compound  symmetry  system  method  remark  surface energy per unit area [J m⁻²]  expt.
(110) TiMo surface  C2/m, no. 12  6.9 Å film  PET-OMat-S (machine-learned potential)  -  2.27  -
(110) zinc-blende cadmium(II) telluride surface  -  11.7 Å film  revPBE  doubtful: it includes the strain energy of another functional's geometry  0.21  -
(010) ordered NiGe0.5Si0.5 surface  Pmn2_1, no. 31  10.5 Å film  GGA-PBE  doubtful: it includes the strain energy of another functional's geometry  1.59  -
(100) TaV surface  Cmmm, no. 65  8.0 Å film  GGA-PBE  -  2.37  -
(110) B2 AlFe surface  -  10.1 Å film  LDA  doubtful: it includes the strain energy of another functional's geometry  2.56  -
(100) RuCoGeSi surface  P2_1, no. 4  4.6 Å film  GGA-PBE  doubtful: it includes the strain energy of another functional's geometry  1.51  -
(100) MnFe6 surface  C2/m, no. 12  8.9 Å film  GGA-PBE  -  2.65  -
(100) t-zirconium(IV) oxide surface  -  5.4 Å film  r²SCAN+rVV10  doubtful: it includes the strain energy of another functional's geometry  2.09  ZrO2 (tetragonal, P42/nmc): mean surface energy = 0.9 J/m² (nanostructure, surface enthalpy, nanocrystalline samples, area from XRD crystallite size, oxide melt solution calorimetry)
(110) InGa2P3 surface  Cmc2_1, no. 36  3.9 Å film  PET-MAD-S 1.6 (machine-learned potential)  -  0.59  -
(110) ordered Zr0.5Ti0.5Si2 surface  F222, no. 22  4.3 Å film  GGA-PBE  -  1.74  -
(100) alpha-cristobalite silicon(IV) oxide surface  P4_12_12, no. 92  10.0 Å film  SCAN  doubtful: it includes the strain energy of another functional's geometry  2.26  SiO2 (amorphous): mean surface energy = 0.259 J/m² (296 K, surface enthalpy, dried precipitated silica gel, heat of solution calorimetry)
(100) In3P2As surface  I-4m2, no. 119  8.5 Å film  GGA-PBE  -  0.52  -
ZrPtSi2  Pmn21  (100) surface, 4.1 Å film  MACE-MPA-0 (machine-learned potential)  -  1.25  -
(110) LiAg2Ga surface  Fm-3m, no. 225  4.5 Å film  GGA-PBE  -  0.68  -
PtCuAl3  P3m1  (11-20) surface, 4.2 Å film  PET-OMAD-S (machine-learned potential)  -  1.35  -
(10-10) wurtzite indium monoarsenide surface  P6_3mc, no. 186  14.9 Å film  LAK  doubtful: it includes the strain energy of another functional's geometry  0.51  InAs (F-43m): surface energy = 0.43 J/m² (single crystal, (110) face, indentation)